DFT results

As dangling bond (backed by one As, one Ga and one In) with added F near the interface of Al2O3 on As-terminated In0.5Ga0.5As(001), 1.3 Å into the In0.5Ga0.5As from interface 2, the lower As-terminated (001) face of In0.5Ga0.5As against Al2O3
functional: TASK
remark: one site in one model; one charge is only metastable; a lower structure may be missing; the passivant doesn't stay bonded at the defect; the defect moves or rebonds away from this site; a nearby site is lower; a lower state of another sort isn't counted; the same calculation in HSE06 missed its lab check
defect transition level (0/-1) above EV of In0.5Ga0.5As: -0.57 eV